Calculated properties

LiBiO3 (lithium bismuth oxide) (space group Pccn) by HSE06 → calculated least direct gap 1.60 eV [experimental value: optical gap 1.63 eV (diffuse reflectance)]
Li3EuNb20O31N (space group P1) by HSE06 → calculated least direct gap 0.64 eV
Mn4CoPb2 (space group I4/mcm) by r2SCAN → largest atomic moment 3.76 μB, magnetisation 1.50 T, size of the spin polarisation at Fermi level 44 %, lead of parallel spins over the best other order 14 meV per magnetic atom
Ba3Ir intermetallic (space group P63/mcm), (10-10) surface by r2SCAN → adsorption energy of H by r2SCAN -0.52 eV, adsorption energy of CO by r2SCAN -1.68 eV, adsorption energy of H less that of CO by r2SCAN 1.16 eV
SbI (space group C2/m) by r2SCAN+rVV10 (on a learned potential's structures, which DFT didn't relax again where its forces were small, with any size correction from that potential's own relaxations) → migration barrier for I by vacancies along the easiest path 0.65 eV
RbInTeSe (space group Ima2) by r2SCAN+rVV10 → bulk modulus 22 GPa
BaSr4Be2TiN6 (space group P4/nmm) by a learned potential, on slabs that it relaxed and DFT didn't → mean surface energy of the equilibrium shape, from slabs that a learned potential relaxed and DFT didn't 0.75 J/m², share of the equilibrium shape on its main form of face, from slabs that a learned potential relaxed and DFT didn't 46 %, flatness of the equilibrium shape, from slabs that a learned potential relaxed and DFT didn't 1.72, elongation of the equilibrium shape, from slabs that a learned potential relaxed and DFT didn't 1, sphericity of the equilibrium shape, from slabs that a learned potential relaxed and DFT didn't 0.82
Sc2Hf4GeSe12 (space group C2/m) by r2SCAN → density 6.16 g/cm³, energy above competing phases 37 meV/atom, cohesive energy 5.05 eV/atom
Bi2MnO4 (bismuth manganese oxide) (space group P42/mbc) by r2SCANh → volume 16.9 Å³/atom
AgMo3O10 (silver molybdenum oxide) (space group P2/c) by r2SCAN+U → volume 13.6 Å³/atom
Ta3Ir4Al2Sb3 (tantalum iridium aluminum antimonide) (space group P-42m) by a fit to the RPA's screening (on r2SCAN's bands) → inverse range of the screening 1.39 Å⁻¹
TiNb4Se8 (space group P63/mmc) by r2SCAN+rVV10 → volume 20.6 Å³/atom
ScPd7 intermetallic (space group Cmmm) by r2SCAN → shear modulus 54 GPa, Young's modulus 147 GPa
LiAg3HfTe4 (space group P-43m), interstitial H by the study of a defect (r2SCAN+rVV10, against HSE06's band edges) → defect's formation energy in mid-gap, under the growth that favours it 1.28 eV
Ca3CuGa2P3S (space group R-3m) by r2SCAN → volume 20.7 Å³/atom
BiFeO4 (bismuth iron oxide) (space group Pnc2) by r2SCAN+U → shear modulus 70 GPa, Young's modulus 183 GPa
Ti3Rh2AgAu intermetallic (space group Cmmm) by r2SCAN → shear modulus 55 GPa, Young's modulus 148 GPa
Sc2OsSi2 (scandium osmium silicide) (space group P4/mbm) by r2SCAN → magnetic moment 0.00 μB/atom
Bi3Te4 (space group R-3m) by r2SCAN+rVV10 → volume 34.5 Å³/atom
Li4FeCoN2 (lithium iron cobalt nitride) (space group P-3m1) by r2SCAN → bulk modulus 74 GPa
Cu2BeGeS4 (space group I-42m), (111) surface by r2SCAN (remark: may be polar) → surface energy 0.56 J/m2
K2PbHgTe4 (potassium lead mercury telluride) (space group I-42m) by HSE06 → calculated least direct gap 0.56 eV
LiMgSbO4 (space group P4122) by r2SCAN → volume 11.2 Å³/atom
FeHf2N4 (iron hafnium nitride) (space group Cmcm) by r2SCAN → density 9.81 g/cm³, energy above competing phases 130 meV/atom, cohesive energy 6.38 eV/atom